First-principles data

Task: estimate the HSE06 result for a vanadium-for-gold substitution in A15 Ti3Au (1 out of 8).
Answer: density of states within about 0.4 eV of the Fermi level 0.791 states/eV per atom

Q: What does PBEsol give for TiTa5 [P21/m]?
A: The density of states within about 0.4 eV of the Fermi level is 1.426 states/eV per atom.